DFT results

Task: estimate the r²SCAN with half a core hole result for an O atom (of a hydroxyl; neighbours Zn at 2.03 Å (which has 4 O), Zn at 2.12 Å (4 O), Zn at 2.13 Å (4 O); H at 0.972 Å; 0.97 Å from the defect) at interstitial H (charge +1; as a hydroxyl; nearest metals Zn at 2.5 Å, Zn at 2.5 Å, Zn at 2.5 Å, Zn at 2.9 Å and Ga at 2.9 Å) in amorphous Ga-Zn-O with Ga:Zn = 1:2 (1 eV broadening, energy scale calibrated to ZnO's measured peak) (remark: not checked against measurements; a learned potential made the glass).
Answer: absolute height of the 1st of 2 peaks in the oxygen K-edge absorption spectrum 1.46 Mb and oxygen K-edge photoabsorption cross section at peak 2 of 2 0.57 Mb

Q: What does PBEsol ΔSCF on r²SCAN+rVV10 geometries give for a C atom (in C2H6In; bonded to 3 H and In; one of 2 alike) of reacted InMe3 (split into C2H6BrIn (with Br from the slab, with no bond to the surface) and CH3 (on Si)) on (2×1)-reconstructed Si(100) surface with each dimer atom capped by one Br (coverage 0.85 per nm²) (remark: not checked against measurements; other products may be lower)?
A: The ΔEB(C 1s) relative to gas-phase TMIn (C bound to 3 H and In) is -0.86 eV.

Q: What does r2SCAN meta-GGA give for the Al–F complex (Al_Si–Fᵢ) in quartz (SiO₂) (No. 154) (net spin 1 μB at charge +1 and 0 μB at charge 0) (remark: the same atoms are lower as another defect; one charge would lose its carrier to a band; depends on the cell's size; such barriers missed their lab check, and real ones can be far lower)?
A: The height of the crossing point above the initial-state minimum in the configuration coordinate diagram, hole capture at q = 0 is 0.22 eV.

Q: What does r2SCAN meta-GGA give for an In atom (bonded to 5 O; 3.93 Å from the defect) at interstitial H (charge -1; as H on metal; nearest metals In at 1.9 Å, In at 1.9 Å, In at 2.4 Å, In at 3.1 Å and In at 3.2 Å) in amorphous In-Ga-O with In:Ga = 3:1 (remark: not checked against measurements; a learned potential made the glass; usually not the lowest form at this charge; without the cell's charged background, about 0.2 eV higher per unit of positive charge; with the core hole its sign may differ)?
A: The initial-state In 1s binding energy relative to the average for indium in the defect-free film is 0.14 eV and the initial-state chemical shift of the In 1s XPS binding energy from the same atom's defect-free value is -0.14 eV.

Q: What does r²SCAN+rVV10 give for a bilayer of HfSSe (S-Hf-Se from the bottom) in AbC BcA stacking (sites lettered from the bottom, anions in capitals) (remark: not checked against measurements)?
A: The computed Eg is 1.0 eV.

Q: What does rev-vdW-DF2 give for HN(CH₃)₂* dissociation to N(CH₃)₂* + H* on the Ti₅Si₃(0001) surface exposing both Si and Ti (remark: this method missed its lab check; the program warned about an electronic state)?
A: The barrier height from the adsorbed reactant to the transition state is 0.74 eV and the Ea,app (from the gas-phase reactant) is -0.68 eV.

Task: estimate the ωB97M-V//ωB97X-D3(BJ) result for gaseous ScEt2(OH) (name: diethyl(hydroxo)scandium).
Answer: scandium 4s content of the orbital containing the added electron in the rearranged negative ion 34 %, scandium 3d content of the orbital containing the added electron in the rearranged negative ion 30 %, fraction of the rearranged anion's excess-electron orbital lying outside the occupied free-atom shells 30 % and rms radius of the added electron's orbital after rearrangement of the anion 2.5 Å

Q: What does DFT-LDA give for polar orthorhombic (Pca21) Hf₀.₅Zr₀.₅O₂ with Y on 12.5% of the cation sites and F on 6.25% of the anion sites (stress-free, one quasi-random Hf14Zr14Y4O60F4 cell, single domain, axis 1 the long one and 3 along the polarization as counted from fluorite) (remark: not checked against measurements)?
A: The stiffness matrix element C11 is 380 GPa, the stiffness matrix element C22 is 384 GPa, the stiffness matrix element C33 is 375 GPa, the stiffness matrix element C23 is 137 GPa, the stiffness matrix element C13 is 128 GPa and the stiffness matrix element C12 is 159 GPa.